Simulation summary

intermetallic Sr2Ni in No. 2 was studied in HSE12s+SOC, where its DOS near E_F (about ±0.4 eV) equals 0.711 states/eV per atom.

Within hybrid DFT (HSE06), Ca substituting for V in V3Co in Pm-3n (1 in 24) is found to have a DOS near E_F (about ±0.4 eV) of 0.477 states/eV per atom.

Within r²SCAN+SOC, the indium aluminum telluride InAlTe3 in No. 160 is found to have a DOS near E_F (about ±0.4 eV) of 0.279 states/eV per atom.

Zirconium on the platinum site in Cu3Au-type Pt3Ti (1 of 24 replaced) was studied in r²SCAN+SOC (remark: doubtful), where its DOS near E_F (about ±0.4 eV) equals 0.584 states/eV per atom.

Within DFT (r2SCAN), a neutral zinc monovacancy (5-fold site) in intermetallic Sr3YZn4 in No. 123 (32 atoms per supercell) is found to have a DOS near E_F (about ±0.4 eV) of 0.701 states/eV per atom.

Within DFT (r2SCAN), vanadium on the titanium site (site 4 of 4) in hafnium titanium nitride HfTi7N8 in No. 12 (1 of 21 replaced) is found to have a DOS near E_F (about ±0.4 eV) of 0.424 states/eV per atom.

the lanthanum bismuth selenide La6BiSe5 in No. 12 was studied in DFT (LDA), where its DOS near E_F (about ±0.4 eV) equals 0.489 states/eV per atom.

Zinc on the indium site in indium bismuth telluride In2Bi2Te5 in No. 164 (1 of 8 replaced) was studied in r²SCAN+D3(BJ) (remark: doubtful), where its DOS near E_F (about ±0.4 eV) equals 0.318 states/eV per atom.

intermetallic In2ScAg3 in No. 123 was studied in DFT (r2SCAN), where its DOS near E_F (about ±0.4 eV) equals 0.449 states/eV per atom.

Within LAK, intermetallic Ta3W2 in No. 139 is found to have a DOS near E_F (about ±0.4 eV) of 0.883 states/eV per atom.

Germanium on the antimony site (site 3 of 3) in Ga4InAs2Sb3 in No. 160 (1 of 9 replaced) was studied in DFT-PBEsol (remark: doubtful: it relaxed to a cell whose proportions differ from the given one's by over 8%), where its DOS near E_F (about ±0.4 eV) equals 0.153 states/eV per atom.

A neutral lanthanum monovacancy in intermetallic La2Pd2Bi in No. 127 (30 atoms per supercell) was studied in DFT-PBEsol, where its DOS near E_F (about ±0.4 eV) equals 0.599 states/eV per atom.